First-principles data

compound; space group; theory; result
Ag5Br2S4Sb; Amm2; r2SCAN meta-GGA; "me* (DOS) 0.23 m₀; effective density of states at the conduction band edge at 300 K 2.9e+18 per cm³; ΔE to next CB 1.81 eV; valence-band hole effective mass 2.1 m₀; mh* (DOS) 4.9 m₀; NV (300 K) 2.7e+20 per cm³"
Zr3PtP; Cmcm; r2SCAN meta-GGA; "NN Zr–P separation 2.54 Å; NN Zr–Pt separation 2.75 Å"
sodium trihydrogen selenite (NaH3Se2O6); P21/c; r2SCAN meta-GGA; "n(H 1s) per atom summed over filled states 0.4; occupied H 1s band center relative to the valence band maximum -7.04 eV; n(Se 4p) per atom summed over filled states 2.2; occupied Se 4p band center relative to the valence band maximum -4.69 eV; n(O 2p) per atom summed over filled states 4.9; occupied O 2p band center relative to the valence band maximum -2.67 eV"
P2S6Zr; R3; r²SCAN+rVV10; "avg. Bader vol. (Zr) 13.0 Å^3; avg. Bader vol. (P) 10.9 Å^3; avg. Bader vol. (S) 29.6 Å^3"
BeCs2I5; Cm; r²SCAN+rVV10; "Drude plasma energy ħΩ_p 2.26 eV; √⟨v_F²⟩ 11.1 ×10⁵ m/s; λ × ρ0 107 ×10⁻¹⁶ Ω m²; ωp,min 0.03 eV; max. plasma freq. 3.91 eV; electrical resistivity times electron mean free path (ρ·λ) for transport along the best axis 35.6 ×10⁻¹⁶ Ω m²"
Ca2Cu2Zn; C2/c; r2SCAN meta-GGA; "rigidity modulus 20.9 GPa; Young modulus 55.3 GPa; lateral contraction ratio ν 0.32; crystal density 4.39 g/cc; bulk modulus of elasticity 51.2 GPa; universal elastic anisotropy (AU) 0.61"
monoclinic sodium yttrium chloride; P21/c; r²SCAN+rVV10; "average QTAIM charge of Na 0.89 e; average QTAIM charge of Y 2.18 e; average QTAIM charge of Cl -0.81 e"
PtRh3Y2; R-3m; r2SCAN meta-GGA; "shortest Rh–Rh distance 2.66 Å; NN Rh–Pt separation 2.67 Å; NN Y–Rh separation 3.12 Å"
CaCoRhGe2; I-4m2; r2SCAN meta-GGA; "n(Ge 4p) per atom summed over filled states 3.1; EF-referenced center of mass of the occupied Ge 4p partial DOS -3.50 eV"
FrSe3U; Pm-3m; r²SCAN+rVV10; "me* (DOS) 7.8 m₀; effective density of states at the conduction band edge at 300 K 5.5e+20 per cm³; energy offset of the next same-spin conduction band 0.00 eV; valence-band hole effective mass 0.50 m₀; mh* (DOS) 2.6 m₀; NV (300 K) 1.1e+20 per cm³"
Rb2BaNpS4; P2/m; r²SCAN+rVV10; volume 30.8 Å3/atom
Rh2Sc4Zn; R-3m; r2SCAN meta-GGA; volume 19.0 Å3/atom